DFT results

[r²SCAN] Ba3PbV4O14 [P-1]: hole mass (at 4° from b) = 6.9 m_e, hole mass (at 4° from the normal to the bc plane) = 32 m_e